hydroxylated β-Ga2O3(010), with 5.8 terminal OH and 5.8 bridging OH per nm², surface Ga atom (bonded to 3 O, and to 2 F of the adsorbate; 1.5 Å below the adsorbate-free surface's top heavy atom) beside reacted MoF6 (split into F5MoO (with O from the slab, on Ga) and F (on Ga)), coverage 0.73 per nm² | r²SCAN+rVV10 (remark: other products may be lower) | shortest bond length Ga-O: 1.83 Å | longest bond length Ga-O: 1.90 Å | shortest bond length Ga-F (to the adsorbate): 1.83 Å | longest bond length Ga-F (to the adsorbate): 2.10 Å